Crystal & Space group & System & Functional & Remark & Result \\
\hline
NbWSi4 & C2/m & (100) surface, 12.1 Å film & rev-vdW-DF2 & doubtful: it includes the strain energy of another functional's geometry & surface energy 2.27 J/m² \\
IrO2 & P42/mnm & neutral O interstitial, 24-atom cell, Ir-rich & LDA & doubtful: it includes the strain energy of another functional's geometry & formation energy 4.34 eV \\